First-principles data

crystal, symmetry, case, theory, remark, surface energy [J/m2]
monoclinic BaC2(010) surface, "C2/c, no. 15", 9.4 Å thick film, PET-OMat-S+D3(BJ) (machine-learned potential), -, 0.71
scheelite-type VScO4(001) surface, -, 10.6 Å thick film, DFT (PBEsol), -, 0.63
Sc3Cu4Si2, P-62m, "(10-10) surface, 21.9 Å film", DFT (PBEsol), -, 1.98
monoclinic Cu2RbFrTe2(010) surface, "Cm, no. 8", 4.3 Å thick film, r2SCAN meta-GGA, -, 0.41
WAs2, C2/m, "(010) surface, 9.9 Å film", PET-MAD-S 1.6 (machine-learned potential), -, 1.54
hexagonal SnGaHf4N2(11-20) surface, "P-6m2, no. 187", 6.4 Å thick film, WC, doubtful: it includes the strain energy of another functional's geometry, 1.98
NaMgCuF6, P312, "(11-20) surface, 5.1 Å film", r2SCAN+rVV10, "doubtful: the run may have ended in a false, metastable or unconverged electronic or spin state", 0.92
NaLiZnO2, C2/m, "(100) surface, 5.3 Å film", DFT (PBEsol), -, 0.48
hexagonal GaZnMg(11-20) surface, "P-6m2, no. 187", 8.7 Å thick film, PET-OMat-S (machine-learned potential), -, 0.67
Ba2AuN, R3m, "(11-20) surface, 4.0 Å film", BEEF-vdW, doubtful: it includes the strain energy of another functional's geometry, 0.25
L21 Ni2MgSb(110) surface, -, 10.8 Å thick film, MACE-MPA-0 (machine-learned potential), -, 0.70
tetragonal Cr8W(110) surface, "I4/mmm, no. 139", 18.2 Å thick film, DFT (PBEsol), -, 3.67
La3ZnIn2, P-3m1, "(11-20) surface, 8.1 Å film", PET-MAD-S 1.6 (machine-learned potential), -, 0.84
D022 TaNi3, I4/mmm, "(100) surface, 7.2 Å film", vdW-DF2, doubtful: it includes the strain energy of another functional's geometry, 2.14
Mg2CdS2Se, Cmc21, "(010) surface, 10.7 Å film", DFT-LDA, doubtful: it includes the strain energy of another functional's geometry, 0.55
trigonal AlInPd4La2(10-10) surface, "P-3m1, no. 164", 7.8 Å thick film, r2SCAN meta-GGA, -, 1.36
monoclinic HfCu2S2Se(001) surface, "C2/m, no. 12", 19.9 Å thick film, r2SCAN meta-GGA, -, 0.44
tetragonal CuRu4Nb3(100) surface, "I4/mmm, no. 139", 6.6 Å thick film, r2SCAN meta-GGA, -, 2.56
rhombohedral AlGa3As3Sb(11-20) surface, "R3m, no. 160", 8.2 Å thick film, DFT (PBEsol), -, 0.62
tetragonal MgBaAsH(101) surface, "P4/nmm, no. 129", 11.9 Å thick film, DFT (PBEsol), -, 0.72
NaTaN2, I-42d, "(110) surface, 11.3 Å film", DFT-LDA, doubtful: it includes the strain energy of another functional's geometry, 2.07
CsNa5Bi2, P3m1, "(11-20) surface, 10.9 Å film", SevenNet-l3i5 (machine-learned potential), -, 0.21
tetragonal Cu2MoTi5(100) surface, "I4/mmm, no. 139", 4.4 Å thick film, DFT (PBEsol), -, 2.04
monoclinic Ti8C2N3(110) surface, "C2/m, no. 12", 15.3 Å thick film, PET-OMAD-S (machine-learned potential), -, 2.34
tetragonal MgCs2I4(100) surface, "I4/mmm, no. 139", 11.6 Å thick film, PBEsol+D3, doubtful: it includes the strain energy of another functional's geometry, 0.24
trigonal CuYSe2(11-20) surface, "P3m1, no. 156", 6.1 Å thick film, PET-OMat-S (machine-learned potential), -, 0.57
HfCuGe2, P4/nmm, "(101) surface, 3.5 Å film", DFT-LDA, doubtful: it includes the strain energy of another functional's geometry, 1.71
monoclinic Ga2TiF8(010) surface, "C2/m, no. 12", 10.3 Å thick film, r2SCAN meta-GGA, -, 0.41
orthorhombic Pd5RuGeSi2(110) surface, "Amm2, no. 38", 5.2 Å thick film, HSE06 hybrid DFT, doubtful: it includes the strain energy of another functional's geometry, 1.55
rhombohedral Bi2PtSe(11-20) surface, "R-3m, no. 166", 7.9 Å thick film, TM, doubtful: it includes the strain energy of another functional's geometry, 0.70
tetragonal SnY5Se4(100) surface, "I4/m, no. 87", 4.6 Å thick film, SevenNet-0 (machine-learned potential), -, 0.75
La2AsSe, I41/amd, "(001) surface, 6.1 Å film", PET-OMAD-S (machine-learned potential), -, 0.53